Relaxed structures from a DFT study of the aqueous oxidation of the Ge-Ge bond of Ge(OH)3-GeH3 (a cluster model of germanium) by ClO⁻; 3 further explicit waters

They can include metastable forms and fragments. Learned potentials proposed many of the starting structures.

The reactants' complex (1 Cl, 2 Ge, 12 H and 7 O atoms, charge -1, singlet), relaxed in B3LYP-D4 in a continuum of water:
22
pbc="F F F"
O 0.586 -0.537 1.34
Ge 1.131 0.742 0.173
O -0.286 1.796 -0.15
O 1.552 -0.14 -1.344
Ge 3.065 1.986 0.957
O -2.285 0.148 -0.692
Cl -3.694 0.81 -1.365
O -0.78 -1.446 -2.112
O 0.144 -3 0.061
O -2.105 -0.355 1.88
H -2.332 0.449 2.371
H -1.09 1.243 -0.397
H 0.768 -0.622 -1.704
H 2.66 2.763 2.218
H 4.182 0.982 1.281
H 3.514 2.952 -0.15
H -1.076 -1.551 -3.027
H -1.445 -0.836 -1.661
H 0.371 -2.188 0.568
H -0.213 -2.634 -0.774
H -2.305 -0.142 0.92
H -0.363 -0.42 1.607

The products' complex (1 Cl, 2 Ge, 12 H and 7 O atoms, charge -1, singlet), relaxed in B3LYP-D4 in a continuum of water:
22
pbc="F F F"
O 2.295 0.626 -1.28
Ge 1.588 0.877 0.325
O 2.548 2.112 1.169
O 1.709 -0.519 1.4
Ge -1.344 1.846 1.356
O -0.09 1.41 0.09
Cl 1.143 -1.835 -2.793
O -1.356 -0.102 -1.873
O 0.492 -2.608 0.223
O -2.166 -1.793 0.146
H 1.921 -0.158 -1.758
H 2.488 2.983 0.745
H 1.262 -1.321 1.002
H -0.768 3.003 2.184
H -2.558 2.251 0.513
H -1.597 0.588 2.201
H -0.625 -0.64 -2.251
H -0.899 0.511 -1.254
H 0.728 -2.461 -0.721
H -0.469 -2.384 0.262
H -1.97 -1.167 -0.597
H -2.333 -1.221 0.911

An intermediate (1 Cl, 2 Ge, 12 H and 7 O atoms, charge -1, singlet), relaxed in B3LYP-D4 in a continuum of water:
22
pbc="F F F"
O 0.741 -1.209 2.728
Ge 0.409 -0.594 1.046
O -1.407 -0.413 0.783
O 0.378 -2.326 0.298
Ge 2.169 0.218 -0.458
O 0.444 1.382 1.734
Cl -0.582 1.882 3.02
O -0.593 2.809 -0.465
O -0.221 -1.988 -2.391
O -1.654 0.444 -1.795
H 0.898 -0.476 3.342
H -1.749 0.365 1.251
H -0.315 -2.877 0.695
H 1.543 0.822 -1.724
H 3.037 -0.993 -0.848
H 3.049 1.272 0.233
H -0.201 2.34 0.305
H -0.968 2.088 -1.01
H -0.724 -1.15 -2.342
H 0.007 -2.17 -1.448
H -1.683 0.088 -0.87
H -2.578 0.486 -2.083
